strained cells' levels (r2SCAN, without spin-orbit coupling) gives BaMg₂S₃ (space group Immm) an electron DP constant of 3.3 eV. strained cells' levels (r2SCAN, without spin-orbit coupling) gives Ag₂HgSiSe₂S₂ (space group C2) an electron DP constant of 6.2 eV. strained cells' levels (r2SCAN, without spin-orbit coupling) predicts that CaIn₂P₂ (space group P6₃/mmc) has an electron DP constant of 2.9 eV. strained cells' levels (r2SCAN, without spin-orbit coupling) predicts that ZnBeGe₂N₄ (space group I4̄) has an electron DP constant of 6.0 eV. strained cells' levels (r2SCAN, without spin-orbit coupling) gives ordered ZnTe₀.₅Se₀.₅ (space group R3m) an electron DP constant of 5.1 eV. strained cells' levels (r2SCAN, without spin-orbit coupling) gives Mg₂SnGeP₄ (space group I4̄) an electron DP constant of 1.4 eV. strained cells' levels (r2SCAN, without spin-orbit coupling) predicts that BiScTe₃ (space group P2/m) (temperature: 600, bands: hse06, carriers: electrons, doping: 19) has an electron DP constant of 1.0 eV. strained cells' levels (r2SCAN, without spin-orbit coupling) gives Ag₂MgSnSe₄ (space group P4̄2m) an electron DP constant of 3.1 eV. strained cells' levels (r2SCAN, without spin-orbit coupling) gives Cd₄TeSeS₂ (space group I4̄2m) an electron DP constant of 3.9 eV. strained cells' levels (r2SCAN, without spin-orbit coupling) gives chalcopyrite LiAlTe₂ an electron DP constant of 2.5 eV. strained cells' levels (r2SCAN, without spin-orbit coupling) gives RuSi₂ (space group Cmce) an electron DP constant of 2.5 eV. strained cells' levels (r2SCAN, without spin-orbit coupling) gives La₃InTe₆ (space group Cmc2₁) an electron DP constant of 1.4 eV. strained cells' levels (r2SCAN, without spin-orbit coupling) predicts that Mg₂HgZn₂Se₅ (space group C2) (temperature: 900, bands: hse06, carriers: electrons, doping: 19) has an electron DP constant of 4.3 eV. strained cells' levels (r2SCAN, without spin-orbit coupling) predicts that ordered MgTe₀.₇₅Se₀.₂₅ (space group P4̄3m) (temperature: 300, bands: hse06, carriers: electrons, doping: 19) has an electron DP constant of 1.1 eV. strained cells' levels (r2SCAN, without spin-orbit coupling) gives Li₂GeSe₃ (space group Cmc2₁) an electron DP constant of 1.9 eV. strained cells' levels (r2SCAN, without spin-orbit coupling) gives HgGeN₂ (space group Pna2₁) an electron DP constant of 5.2 eV.